| compound | case | method | remark | initial-state ΔBE(In 1s) vs. the In mean in the defect-free film [eV] | initial-state indium 1s core-electron binding energy minus that of the same atom without the defect [eV] |
|---|---|---|---|---|---|
| InGaZnO4 in a low-density amorphous state at 5.24 g/cm³ | In atom (bonded to 5 O; to 6 O without the defect; 2.06 Å from the defect) at an O vacancy holding one H (charge -1; as H on metal; the missing O was bonded to 2 In and 2 Zn; nearest metals In at 1.7 Å, Zn at 1.8 Å, In at 2.1 Å, Zn at 2.3 Å and Ga at 3.4 Å) | r2SCAN | not checked against measurements; a learned potential made the glass; it may ionize in a larger cell; metals trap two of the electrons, and in HSE06 such forms are almost never as stable as charge +1; without the cell's charged background, about 0.2 eV higher per unit of positive charge; with the core hole its sign may differ | -0.23 | 0.34 |